compound & space group & system & theory & remark & result \\
\hline
amorphous Ge42Sb27Te31 & - & - & r²SCAN with HSE06's shift & a learned potential made the glass; this method failed a lab check: Tauc gap, between like materials & calculated E_Tauc 0.312 eV \\
C10H10Br2HgN6O2 & P-1 & - & r²SCAN+rVV10 & - & Hg-site V_zz -30.9 ×10²¹ V/m²; η_Q(Hg) 0.35; magnitude of the Hg quadrupole coupling constant 289 MHz; highest zero-field quadrupole resonance frequency of the Hg nuclei 148 MHz \\
YPtAl6 & P4/mmm & - & r²SCAN & - & Pt-site V_zz 10.4 ×10²¹ V/m²; η_Q(Pt) 0.00 \\
Ti5PdPt4 & P4/mmm & - & r²SCAN & - & Pd-site V_zz -0.20 ×10²¹ V/m²; magnitude of the Pd quadrupole coupling constant 3.25 MHz; highest zero-field quadrupole resonance frequency of the Pd nuclei 0.976 MHz \\
La6TcCl10 & P1 & - & r²SCAN+rVV10 & - & energy above the convex hull 2 meV per atom; atomization energy per atom 4.93 eV per atom; mass density 4.29 g/cc \\
Mg2MnN2 & C2/m & - & r²SCAN shifted to the HSE06 gap & - & 589 nm refractive index 2.54 \\
TaVO5 & P2_1/c & Cl incorporated on the O sublattice (Cl_O), at (0.42, 0.24, 0.55), Wyckoff 4e, for the growth condition that minimizes the defect's E_f & r²SCAN with HSE06 band edges & further charges may be stable & formation energy with the Fermi level at midgap -0.07 eV \\
Rb2LiAlBi2 & Ibam & - & r²SCAN + SOC & The undoped crystal's own electrons and holes change the coefficient by 10 μV/K or more up to 10¹⁸ per cm³ at 600 K and up to 10¹⁹ at 900 K, and the second set's often at heavier doping and lower temperature too. Those values hang on the gap, and on giving electrons and holes the same relaxation time. r2SCAN usually makes a gap too narrow. HSE06 gives these bands a gap of 0.55 eV & S (undoped, 900 K) -18 μV/K \\
MgF2(100) with a BiOF(001) overlayer & - & - & r²SCAN+rVV10 with HSE06 band edges & this method missed its lab check & ΔE_c (BiOF relative to MgF2) -3.04 eV \\
Co2RhGa4 & I4/mmm & - & r²SCAN + SOC & - & orbital moment μ_L of Co for spins parallel to the c axis 0.035 μ_B \\
Rh2RuIrSe8 & P2/m & - & r²SCAN & - & Ir-site V_zz -10.9 ×10²¹ V/m²; η_Q(Ir) 0.34; magnitude of the Ir quadrupole coupling constant 214 MHz; highest zero-field quadrupole resonance frequency of the Ir nuclei 109 MHz \\
Y5Rh2Te & I4/mcm & - & r²SCAN & - & number of electrons outside the atoms per formula unit 0.09 \\